Simulation summary

With hybrid DFT (HSE06), we obtain for Hf on Nb's site in B-Nb2O5 (C2/c) an off-centre displacement of the Hf atom at charge +1 of 0.15 angstrom.